Computed values

OsF6 (space group Pnma), 189Os Mössbauer spectrum by r2SCAN+rVV10 -> e²qQ for Os -23.14 mm/s, electric field gradient Vzz at Os -32.5 ×10²¹ V/m², ηQ(Os) 0.71
F3O2Ti2 (space group Cc) by r2SCAN+U -> band gap pressure coefficient -17.1 meV/GPa, calculated dE_g/d ln V 1.78 eV, calculated V(∂Eg^dir/∂V) 1.92 eV, fractional change in magnetic moment per fractional change in volume 0.07
Co2Fe (space group Cmcm) by r2SCAN + SOC -> Fe orbital moment for magnetization along the c axis 0.054 μ_B, orbital magnetic moment of iron with spins along the a axis 0.054 μ_B
Ba3F16Mg4Sr (space group Cm), hole carriers by HSE06 + SOC (remark: The holes are so heavy that they may hop rather than move in bands, which the calculation assumes) -> maximum PF/τ at 600 K 5.6 ×10¹⁰ W/(m K² s), maximum PF/τ at 900 K 6.2 ×10¹⁰ W/(m K² s)
CCo4Fe2Ge2 (space group I4/mmm) by r2SCAN + SOC -> MAE per unit volume 0.019 MJ/m³, magnetocrystalline anisotropy (MCA) 0.0020 meV per magnetic atom
SrLa2Ru (space group R3m) by r2SCAN meta-GGA -> electric field gradient Vzz at Sr 2.47 ×10²¹ V/m², ηQ(Sr) 0.00, magnitude of e²qQ/h at the Sr site 18.2 MHz, highest NQR transition frequency for Sr 3.04 MHz, electric field gradient Vzz at Ru -3.64 ×10²¹ V/m², ηQ(Ru) 0.00
Ir2S4Zn (space group Fd-3m) by r2SCAN meta-GGA -> electric field gradient Vzz at Ir -13.2 ×10²¹ V/m², ηQ(Ir) 0.00, magnitude of e²qQ/h at the Ir site 261 MHz, highest NQR transition frequency for Ir 131 MHz
RhAuBi3 (space group P21/c) by r2SCAN+rVV10 -> ηQ(Rh) 0.25, electric field gradient Vzz at Au -8.81 ×10²¹ V/m², ηQ(Au) 0.29, magnitude of e²qQ/h at the Au site 116 MHz, highest NQR transition frequency for Au 59.1 MHz
B24CMg2 (space group P-4n2), C vacancy defect (VC) by r2SCAN with HSE06 band edges -> unpaired-electron count n_unp at a net charge of -2 2
CaGe(BO3)2 (space group R-3), Al on Ge's site, in the growth that favours it most by r2SCAN with HSE06 band edges (remark: further charges may be stable) -> formation energy at the VBM for charge state 0 1.59 eV, formation energy at the VBM for charge state -1 3.30 eV
GeAsSe (001)/In2O3 (100) interface by r2SCAN+rVV10 -> W_sep 0.37 J/m^2, dipole potential step across the interface -1.26 eV
grossular (Al2Ca3O12Si3), T/K = 300 by r2SCAN meta-GGA -> κph 11 W/(m K), κL (isotopically pure) 11 W/(m K), lattice thermal conductivity of a polycrystal with 100 nm grains 6.2 W/(m K), lattice thermal diffusivity αL 4.0 mm²/s, ρc_v 2.64 MJ/(m³ K), Cv-weighted anharmonic phonon linewidth as % of frequency 0.93 [measured: thermal conductivity 5.31 W/(m K) (grossularite, polycrystal, 293 K, natural aggregate, density 3.49 g/cm3)]
amorphous Co88Zr12 by r2SCAN meta-GGA (remark: a learned potential made the glass; the density missed its lab check) -> Young's modulus of elasticity 126.452 GPa, mean coordination by solid-angle shells 12.510, mean bond length by solid-angle shells 2.592 Å
Al4O8Si (space group C2/m), Co substituting for Al (CoAl), Wyckoff position 4i (0.24, 0, 0.64), at the chemical potential limit that most favours the defect by r2SCAN with HSE06 band edges -> defect formation energy at mid-gap 0.41 eV
rhombohedral lanthanum aluminate, Sr-Mg pair (SrLa–MgAl) by PBE0 (remark: a level of Mg_Al–Sr_La may be missing) -> transition level ε(0/2-) measured from the VBM 0.93 eV
K2AuPO4 (space group P21/m), 197Au Mössbauer spectrum by r2SCAN meta-GGA -> nuclear quadrupole splitting of Au 3.96 mm/s, electric field gradient Vzz at Au 32.4 ×10²¹ V/m², ηQ(Au) 0.99
Ce2Li3PuS6 (space group C2/m) by r2SCAN shifted to the HSE06 gap -> calculated optical absorption onset relative to Eg 0.24 eV, direct absorption edge (α = 10 μm⁻¹) 4.06 eV, direct optical absorption coefficient α at λ = 589 nm 0.00 per μm, η_max of an ideal 0.5 μm thick solar cell (direct transitions only) 9.2 %
NaSn2(PO4)3 (space group R-3c), Cl on O's site, site 36f at 0.02 0.19 0.91, in the growth that favours it most by r2SCAN with HSE06 band edges -> formation energy at the VBM for charge state +1 -1.24 eV
Dy2OS2 (space group P21/c), interstitial S (S_i) by r2SCAN with HSE06 band edges (remark: further charges may be stable; 4f levels left out) -> transition level ε(0/2-) measured down from the CBM 1.14 eV
Br3HgMn (space group C2/m) by r2SCAN + SOC -> m_orb(Mn) for M ∥ [−0.48 1 0.13] 0.013 μ_B, m_orb(Mn) for M ∥ [0.25 1 −0.84] 0.013 μ_B
AuGeMg2 (space group Pmmn) by r2SCAN meta-GGA -> magnitude of e²qQ/h at the Au site 11.0 MHz, highest NQR transition frequency for Au 5.53 MHz
AgAu3In3Pd2 (space group P-62m), 197Au Mössbauer resonance by r2SCAN meta-GGA -> nuclear quadrupole splitting of Au 0.37 mm/s, electric field gradient Vzz at Au 3.40 ×10²¹ V/m², ηQ(Au) 0.35
CaIrO3-type magnesium metagermanate, interstitial Ge (Ge_i), at the chemical potential limit most favorable to the defect by r2SCAN with HSE06 band edges -> formation energy at the VBM for charge state +4 -5.26 eV, formation energy at the VBM for charge state +3 -2.51 eV, formation energy at the VBM for charge state +2 -0.40 eV
IrTa2Ti (space group Ama2), 193Ir Mössbauer resonance by r2SCAN meta-GGA -> nuclear quadrupole splitting of Ir -0.70 mm/s, electric field gradient Vzz at Ir -4.07 ×10²¹ V/m², ηQ(Ir) 0.83
Br4CsGeK (space group I4mm) by r2SCAN+rVV10 shifted to the HSE06 gap -> direct absorption edge (α = 10 μm⁻¹) 2.03 eV
MnPt6Sb (space group P4/mmm) by r2SCAN + SOC -> Mn orbital moment for magnetization along the c axis 0.027 μ_B, Mn orbital magnetic moment (spin quantization axis along [110]) 0.026 μ_B
SrScIrO6 (space group P312) by HSE06 hybrid DFT -> max. abs. magnetic moment per Ir atom (within atomic spheres) 0.81 μ_B, max. abs. magnetic moment per O atom (within atomic spheres) 0.25 μ_B
IrLaP (space group I41md) by r2SCAN meta-GGA -> electric field gradient Vzz at Ir 43.8 ×10²¹ V/m², ηQ(Ir) 0.20
ordered Sr0.75Ca0.25O (space group Cmmm), N substituting for O (NO), 4h site at (0.26, 0, 0.5), under the most favorable growth conditions for the defect by r2SCAN with HSE06 band edges -> defect formation energy at mid-gap 1.10 eV
AlSeSn (space group R-3m), hole carriers by HSE06 + SOC -> thermoelectric power at 600 K and a carrier density of 1e+18 cm⁻³ -18 uV/K, thermoelectric power at 600 K and a carrier density of 1e+19 cm⁻³ -17 uV/K, thermoelectric power at 600 K and a carrier density of 1e+20 cm⁻³ -4 uV/K
SiGe3–amorphous Ti0.9Y0.1O1.95 interface by r2SCAN meta-GGA (remark: a learned potential made the glass; this method failed its lab check) -> insulator mass density ρ 3.487 g/cm3, electronic contribution to the insulator's dielectric constant 4.427
GaN–amorphous Ba0.7Al0.3O1.15 interface by r2SCAN with hybrid band edges (remark: a learned potential made the glass; this method missed its lab check) -> valence band step from Ba0.7Al0.3O1.15 to GaN 0.314 eV